SrAg2Se2 (space group C2/c) by PBEsol (remark: doubtful: it relaxed to a cell whose proportions differ from the given one's by over 8%; without LO-TO splitting) => maximum zone-center phonon frequency (no LO-TO splitting) 198 cm-1
NbW₄Mo (space group C2/m) by MACE-MPA-0 (machine-learned potential) (remark: without LO-TO splitting) => maximum zone-center phonon frequency (no LO-TO splitting) 260 cm-1
Ni₂GaS₄ (space group Fd3̄m) by MACE-MPA-0 (machine-learned potential) (remark: without LO-TO splitting) => maximum zone-center phonon frequency (no LO-TO splitting) 332 cm-1
Nb₅O₂ (space group I4/mmm) by rVV10 (remark: without LO-TO splitting) => maximum zone-center phonon frequency (no LO-TO splitting) 406 cm-1
Co2Pd3Fe (space group Pmm2) by EAM (force field) (remark: without LO-TO splitting) => maximum zone-center phonon frequency (no LO-TO splitting) 253 cm-1
TiMnSb (space group P4/nmm) by SevenNet-l3i5 (machine-learned potential) (remark: without LO-TO splitting) => maximum zone-center phonon frequency (no LO-TO splitting) 234 cm-1
Ir₅Al (space group P4/mmm) by HSE06 (remark: without LO-TO splitting) => maximum zone-center phonon frequency (no LO-TO splitting) 365 cm-1
GeSi₇ (space group P4̄m2) by PBEsol (remark: without LO-TO splitting) => maximum zone-center phonon frequency (no LO-TO splitting) 499 cm-1
Zn3SnHg2S6 (space group P1) by MACE-MPA-0 (machine-learned potential) (remark: without LO-TO splitting) => maximum zone-center phonon frequency (no LO-TO splitting) 289 cm-1
InAl₅P₅Sb (space group Cm) by GFN1-xTB (tight binding) (remark: without LO-TO splitting) => maximum zone-center phonon frequency (no LO-TO splitting) 440 cm-1
In₂B₃N₅ (space group I4̄m2) by PBEsol (remark: without LO-TO splitting) => maximum zone-center phonon frequency (no LO-TO splitting) 1021 cm-1
Ti2Au2AlTl (space group P-4m2) by LDA (remark: without LO-TO splitting) => maximum zone-center phonon frequency (no LO-TO splitting) 301 cm-1
FePt₂Ga (space group P4/mmm) by PBEsol (remark: without LO-TO splitting) => maximum zone-center phonon frequency (no LO-TO splitting) 219 cm-1
Hf6InBi (space group Pm-3) by PET-MAD-S 1.6 (machine-learned potential) (remark: without LO-TO splitting) => maximum zone-center phonon frequency (no LO-TO splitting) 194 cm-1
SrPt₂SiGe (space group I4mm) by PBEsol (remark: without LO-TO splitting) => maximum zone-center phonon frequency (no LO-TO splitting) 309 cm-1
CsCuIrCl₆ (space group P312) by PBEsol (remark: without LO-TO splitting) => maximum zone-center phonon frequency (no LO-TO splitting) 340 cm-1